Co3Pt4Cu5 intermetallic in #156 (-0.75% uniaxial strain along [11-20]) was studied in EAM (force field), where its elastic strain energy equals 0.286 meV atom⁻¹ and its longitudinal stress in uniaxial tension (+) or compression (−) equals -0.976 GPa.
RbBr3 (rubidium bromide) in #166 (on the lattice of KBr3) was studied in hybrid DFT (HSE06), where its calculated direct band gap equals 3.674 eV, its single-crystal elastic constant C11 equals 10.63 GPa, its single-crystal elastic constant C12 equals 11.16 GPa, its single-crystal elastic constant C13 equals 12.59 GPa, its single-crystal elastic constant C33 equals 22.07 GPa and its single-crystal elastic constant C44 equals -1.19 GPa.